Simulation summary

| Crystal | Case | Theory | Remark | Closest O···Si contact, O of the molecule to Si of the surface [Å] | z(Co, precursor) − z(top heavy atom, undisturbed layer) [Å] | net QTAIM (Bader) charge of the adsorbed species [e] |
|---|---|---|---|---|---|---|
| amorphous SiO$_{2}$ film surface with an areal OH density of 4.1/nm² | Co(CO)3(NO) adsorbed on a full inhibitor layer of (dimethylamino)trimethylsilane (bound by SiMe3(NMe2) + H* → SiC3H9* + C2H7N; 2.8 per nm²), cell footprint 1.45 nm² | r2SCAN+rVV10 | one patch of a glass that a learned potential made; the slab has a lower form | 3.44 | 0.5 | -0.02 |